interstitial O near the interface of amorphous Al2O3 on bixbyite In2O3(001), 7.5 Å into the bixbyite In2O3 from interface 1, bonded to 1 In + 2 O at charge +2, bonded to 4 In at charge -2
functional: r2SCAN meta-GGA
remark: one site in one model; one charge is only metastable; the defect moves or rebonds away from this site; its depth differs with its charge; the same calculation in HSE06 missed its lab check
transition level above valence band of bixbyite In2O3 (0/-1): 1.81 eV